| formula | space group | theory | formation energy [eV atom⁻¹] |
|---|---|---|---|
| intermetallic Nb5Mo4Fe | P4/mmm | GGA-PBEsol | -0.10 |